Simulation summary

HISS gives a Zn₅SeTe₄(1 0 0) slab [I-4m2] (slab thickness = 4.2 Å) an electron affinity (EA) of 3.0 eV. HSE predicts that a Sc₃AuO₆(1 0 0) slab [P-1] (slab thickness = 9.6 Å) has an electron affinity (EA) of 2.9 eV. rMS-RPBEl gives a Ra₂PdO₃(0 0 1) slab [Immm] (slab thickness = 20.2 Å) an electron affinity (EA) of 1.5 eV. r²SCAN predicts that a (11-20) film of AgInSe2 (about 9 Å thick (on the ordered crystal's own axes), with Te for the outermost Se) has an electron affinity (EA) of 4.5 eV. r2SCAN+D3(BJ)-ATM predicts that a Fr₂TaOCl₅(1 0 0) slab [I4mm] (slab thickness = 14.2 Å) has an electron affinity (EA) of 3.8 eV. HISS gives the (11-20) surface of AgCuF6 [R-3] (7.9 Å film) an electron affinity (EA) of 8.9 eV. LDA gives the (100) surface of Pb2Sn2SeTe3 [C2/m] (21.8 Å film) an electron affinity (EA) of 4.6 eV. GGA-PBEsol predicts that the (010) surface of Ca2GaGeAs [P21/m] (8.3 Å film) has an electron affinity (EA) of 3.7 eV. HISS predicts that an Ag₂SnS₂Te(1 0 0) slab [Cmc2₁] (slab thickness = 6.1 Å) has an electron affinity (EA) of 3.8 eV. PBEsol+D3 gives a sheet of MgCd₂Cl₆ an electron affinity (EA) of 3.7 eV. rVV10 predicts that a sheet of ZrSSe [Pmn2₁] (3-layer stack) (remark: doubtful) has an electron affinity (EA) of 5.3 eV. HSE gives a (110) film of Cs₂NaScH₆ (thickness: approx. 9 Å) an electron affinity (EA) of 1.7 eV. r²SCAN gives the (001) surface of YSeO3F [P21/c] (3.5 Å film) an electron affinity (EA) of 2.5 eV. HSE gives the (111) surface of Cs2PoAt6 [Fm-3m] (20.7 Å film) an electron affinity (EA) of 4.2 eV. GGA-PBEsol predicts that a CaAuBiSe₃(0 0 1) slab [P2₁/m] (slab thickness = 9.5 Å) has an electron affinity (EA) of 4.7 eV. HSE12s predicts that a MgSnFeF₆(1 0 0) slab [C2] (slab thickness = 5.3 Å) has an electron affinity (EA) of 1.9 eV.